First-principles data

When NbAsSe in Immm is calculated with r²SCAN, the net moment is 0.00 μB per atom.